HSE06 predicts that Sc2In2Al2GaN7 (space group Cm, no. 8) (remark: doubtful: the cell and its end members may not have kept one structure) has a formation energy referenced to the Cm phases of Sc2In2Ga3N7 and Sc2In2Al3N7 of 1.610 meV atom⁻¹. r²SCAN gives a (10-10) film of La2Pd6Al (about 10 Å thick (on the ordered crystal's own axes)) a work function Φ of 3.27 eV. r²SCAN predicts that an I atom occupying a Cl lattice site (I_Cl) (site 2 of 3) in β-Y2NCl3 (1 of 18 replaced) has a unit-cell parameter a of 16.94 angstrom, a b-axis lattice constant of 3.818 angstrom, a c-axis lattice parameter of 11.06 angstrom, an average bond length at the dopant site (3 nearest neighbors) of 3.144 angstrom and a per-atom volume change ΔV/V_0 of 8.312 %. HSE06 gives CsHgTlCl6 (space group P312, no. 149) a calculated energy band gap of 3.36 eV. PBEsol+DMFT predicts that MoCu5 (space group P2/m, no. 10) has a calculated energy band gap of 0.00 eV. HISS predicts that the RaAs2O6(10-11) surface (space group P-31m, no. 162) (7.0 Å thick film) has a conduction band minimum below the vacuum level of 1.76 eV. mBEEF gives the Li2TlCl3(010) surface (space group Immm, no. 71) (10.2 Å thick film) an ionisation energy of 7.22 eV. HSE12s gives the Hf5In2(100) surface (space group C2/m, no. 12) (6.3 Å thick film) a work function Φ of 3.44 eV. PBEsol predicts that a C atom occupying a Si lattice site (C_Si) (site 2 of 4) in HfTi4Mo3Si8 (space group Pmm2, no. 25) (1 of 16 replaced) has a DOS near E_F (about ±0.4 eV) of 0.600 states/eV per atom. r²SCAN+rVV10 gives a neutral Cu-on-Pd antisite in Pd4NiCu3 (space group P4/mmm) (32-atom cell, from the pure elements) a formation enthalpy of 0.07 eV. HSE06 predicts that Ta2Mn (space group I4/mmm, no. 139) has a DOS near E_F (about ±0.4 eV) of 0.303 states/eV per atom. r²SCAN predicts that the Ti3V2N4(110) surface (space group C2/m, no. 12) (11.1 Å thick film) has a mean NN distance of 1.962 angstrom, a distance between the top and bottom atomic planes of the slab of 10.32 angstrom and a separation of the closest pair of atoms of 1.809 angstrom. r²SCAN predicts that an I atom occupying a Te lattice site (I_Te) in Ga4SnSb2Te (space group I-42m, no. 121) (1 of 4 replaced) has a calculated width of the largest electronic gap close to E_F of 0.328 eV and a calculated electronic gap between occupied and empty levels of 0.000 eV. SevenNet-l3i5 (machine-learned potential) gives the (001) surface of Sr3SeTe2 (space group Immm) (20.6 Å film) an E_surf of 0.50 J/m². rev-vdW-DF2 predicts that Ta substituting for Hf in HfZrTi2N4 (space group R-3m) (1 in 4) (remark: doubtful: it includes the strain energy of another functional's geometry) has an energy of substitution of 1.65 eV. optB88-vdW gives the (010) surface of LiC2HO2 (space group P-1) (9.4 Å film) an E_surf of 0.45 J/m². r²SCAN gives the Ir2NiO6(100) surface (space group P42/mnm, no. 136) (6.6 Å thick film) a DOS near E_F (about ±0.2 eV) of 0.342 states/eV per atom, a near-E_F spin polarization of -1.84 % and a largest local spin magnetic moment μ_spin of 1.490 μ_B. HSE06 predicts that the HfTa4C5(001) surface (space group I4/m, no. 87) (4.5 Å thick film) has a DOS near E_F (about ±0.2 eV) of 0.263 states/eV per atom. WC predicts that SrPd2Bi (space group Pna21, no. 33) has a DOS near E_F (about ±0.4 eV) of 0.344 states/eV per atom. HSE06 predicts that NbWCo3Ni3 (space group Amm2, no. 38) has a calculated energy band gap of 0.00 eV. HISS predicts that the (11-20) surface of BaOsF6 (space group R-3) (7.5 Å film) has a total magnetic moment per atom of 0.25 μB/atom. PBEsol gives Ba3CaRu2O8Cl (space group Cm, no. 8) (intermediate pair) a DOS near E_F (about ±0.4 eV) of 0.572 states/eV per atom and a defect–defect interaction energy (negative if attractive) of -0.019 eV. HSE06 gives a neutral missing Sn atom (v_Sn) in SnMoSe4 (space group Cm, no. 8) (supercell of 36 atoms) a DOS near E_F (about ±0.4 eV) of 0.358 states/eV per atom. r²SCAN gives a Cd atom occupying an Ag lattice site (Cd_Ag) in Zr3Ag (space group Pm-3n, no. 223) (1 of 8 replaced) a DOS near E_F (about ±0.4 eV) of 1.062 states/eV per atom. PBEsol gives the beta-AgAlO2(100) surface (8.0 Å thick film) an E_surf of 1.13 J/m². LDA gives Pd2SnTe3Se3 (space group Cm, no. 8) a DOS near E_F (about ±0.4 eV) of 0.466 states/eV per atom. HSE12s gives the Pd8AuSn6(10-11) surface (space group R-3, no. 148) (12.4 Å thick film) a work function Φ of 4.55 eV. PBEsol predicts that TaMnIr2 (space group P4/mmm, no. 123) (remark: doubtful: it relaxed to a cell whose proportions differ from the given one's by over 8%) has a DOS near E_F (about ±0.4 eV) of 0.744 states/eV per atom, a near-E_F spin polarization of -30.23 % and a largest local spin magnetic moment μ_spin of 2.060 μ_B. PET-OMAD-S (machine-learned potential) predicts that Cd substituting for Al (next to 8 Al and 2 Ga) in AlGa (space group Amm2) (1 in 15) has an energy of substitution of 0.25 eV. HISS predicts that the Co3Zn(11-20) surface (space group R-3m, no. 166) (3.8 Å thick film) (remark: doubtful: it includes the strain energy of another functional's geometry) has an E_surf of 1.69 J/m². r²SCAN+rVV10 predicts that the NbNiGe(010) surface (space group Pnma, no. 62) (5.6 Å thick film) has an E_surf of 2.71 J/m². HSE06 predicts that an Ag atom occupying an Au lattice site (Ag_Au) in Mg2AuSn (space group P4/mmm, no. 123) (1 of 8 replaced) has a DOS near E_F (about ±0.4 eV) of 0.293 states/eV per atom.